DFT results

Formula, System, Functional, Bond angle O-Si-O [degrees]
C-type O₃Y₂, "F_O-Si_Y, charge -1, C1 symmetry, atom: the defect's Si, with 2 O as neighbours", r²SCAN, 108